Simulation summary

With HSE, we obtain for Cl on S's site beside Cl on S's site across the layer in free-standing monolayer 2H-WS2 a thermodynamically stable charge state with the Fermi level at mid-gap of 1 e, a highest thermodynamically stable charge state of 2 e and a lowest thermodynamically stable charge state of -1 e.